Compound	Space group	Case	Functional	Remark	Result
Pb<sub>4</sub>SSe<sub>3</sub>	Imm2	-	HSE06	-	theoretical band gap 1.56 eV
SnSi<sub>6</sub>C<sub>7</sub>	R3m	-1.5% [1-100] uniaxial strain	PBEsol	-	energy relative to the unstrained cell 3.259 meV/atom; uniaxial stress, positive in tension -6.212 GPa
CaPd2As2	I4/mmm	+2% biaxial strain in the (001) plane	PBEsol	without LO-TO splitting	top optical phonon 239 cm⁻¹
PtSi<sub>5</sub>C<sub>5</sub>Sn	P3m1	-	PBE	-	density of states within about 0.4 eV of the Fermi level 0.118 states/eV per atom
GeSi<sub>2</sub>N<sub>4</sub>	P2<sub>1</sub>/m	+0.8% (001) biaxial strain	PBE+D3	-	hole mass (harmonic mean over directions) 1.093 m_e
Sn<sub>2</sub>GeSiO<sub>8</sub>	Cmm2	-	HSE03	-	theoretical smallest direct gap 3.059 eV
TiHfNbN<sub>3</sub>	P3m1	cell parameters taken from TiTaNbN<sub>3</sub>	RPBE	-	density of states within about 0.2 eV of the Fermi level 0.381 states/eV per atom
Ti<sub>2</sub>NbVO<sub>8</sub>	Cm	+1% (001) biaxial strain	PET-OMat-S+D3(BJ) (machine-learned potential)	-	volume 12.9 Å³ per atom
NbNO	I4<sub>1</sub>md	-	RPBE	-	mean electron mass 0.41 electron masses
SiGe	P-3m1	-	GFN1-xTB (tight binding)	-	shear modulus (Hill average) 37.54 GPa; Young's modulus (Hill average) 97.07 GPa; elastic constant C11 135.8 GPa; elastic constant C12 56.70 GPa; elastic constant C13 41.45 GPa; elastic constant C33 152.4 GPa
zinc-blende InAs	F-43m	+2% uniaxial strain along [111]	GFN1-xTB (tight binding)	-	energy relative to the unstrained cell 1.809 meV/atom; uniaxial stress, positive in tension 1.094 GPa
Al<sub>2</sub>TaNbO<sub>8</sub>	P2	-	PBE	-	energy of formation -2.86 eV per atom